DFT results

| Compound | Space group | Theory | Remark | Net magnetic moment [μB per atom] |
|---|---|---|---|---|
| monoclinic K₂Au₂ZrTe₄ | C2/m | r²SCAN+rVV10 | - | 0.00 |
| monoclinic ZnMoO₄ (zinc molybdenum oxide) | P2/c | r²SCAN+D4 | - | 0.00 |
| Pb2BiO2(PO4) | Pnma | r²SCAN | - | 0.00 |
| cubic Re₃P₇ | Im3̄m | r²SCAN | - | 0.00 |
| KSrFe4As4 | P4/mmm | r²SCAN | - | 0.00 |
| hexagonal LaCuIn | P6̄2m | r²SCAN | - | 0.00 |
| tetragonal UPt₃ | I4/mmm | r²SCAN | - | 0.44 |
| CaNi2As2 | I4/mmm | GGA-PBE | - | 0.00 |
| monoclinic Cs₄S₅ | Cm | r²SCAN+rVV10 | - | 0.00 |
| tetragonal NaLaS₂ (sodium lanthanum disulfide) | I4₁/amd | r²SCAN | - | 0.00 |
| YCoC2 | Amm2 | r²SCAN | - | 0.00 |
| orthorhombic Rb₂BiCl₄F | Cmcm | r²SCAN+rVV10 | - | 0.00 |
| tetragonal WSi2 | I4/mmm | r²SCAN | - | 0.00 |
| KLi2(OH)3 | P21/m | r²SCAN+rVV10 | - | 0.00 |
| NiAs-type scandium monotelluride | - | GGA-PBE | - | 0.00 |
| cubic Hf₂ReOs | Fm3̄m | r²SCAN | - | 0.00 |
| Rb2O | P-3m1 | HSE06+D3 | - | 0.00 |
| hexagonal BaTh₃Ir₂ | P6/mmm | r²SCAN+rVV10 | - | 0.00 |
| rhombohedral KZn₄P₃ | R3̄m | r²SCAN+rVV10 | - | 0.00 |
| Tl2Zn3Se4 | Amm2 | r²SCAN+rVV10 | - | 0.00 |
| Rb2Li3InS4 | P4222 | r²SCAN | - | 0.00 |
| NaLi2BiCl6 | R-3 | r²SCAN+rVV10 | - | 0.00 |
| CdAl2S4 | P21 | r²SCAN | - | 0.00 |
| tetragonal Sc₃Si₂ | P4/mbm | r²SCAN | the magnetic order is undecided | 0.12 |
| monoclinic Rb₂ZrO₃ (rubidium metazirconate) | C2/m | r²SCAN | - | 0.00 |
| monoclinic AlMoReO₈ | P2₁/m | r²SCAN | - | 0.00 |
| tetragonal Cs₂Ag₂IBr₃ | P4̄m2 | r²SCAN+rVV10 | - | 0.00 |
| Bi2Si3As2O12 | I213 | r²SCAN | - | 0.00 |
| orthorhombic Ru₂P (diruthenium phosphide) | Pnma | r²SCAN | - | 0.00 |
| tetragonal Mg₄PdPt₄ | I4/mmm | r²SCAN | - | 0.00 |
| hexagonal SrPt₂ | P6/mmm | GGA-PBE | - | 0.00 |
| monoclinic LiSi₅BO₁₂ | Cc | r²SCAN | - | 0.00 |